Simulation summary

## TaPb2LaO6 (space group No. 87)
DFT-PBEsol results
heat of formation: -2.30 eV/atom

## TiHf4SSe9 (space group No. 8)
r2SCAN+D3(BJ) results
heat of formation: -1.53 eV/atom

## Au4In3Sn3Sb2 (space group R3m)
DFT (LDA) results
remark: doubtful: it includes the strain energy of another functional's geometry
heat of formation: -0.12 eV/atom

## ReFe3Gd4Si4 (space group No. 121)
MS1 results
remark: doubtful: it includes the strain energy of another functional's geometry
heat of formation: -0.45 eV/atom

## SnSr6O8 (space group No. 225)
DFT-r2SCAN results
heat of formation: -2.83 eV/atom

## Hg2Mg2S3Se (space group No. 160)
DFT-PBEsol results
heat of formation: -0.75 eV/atom

## EuAuZn2Ge (space group I4mm)
DFT-PBEsol results
heat of formation: -0.54 eV/atom

## NbTaAsP (space group No. 8)
SevenNet-0 (machine-learned potential) results
heat of formation: -0.73 eV/atom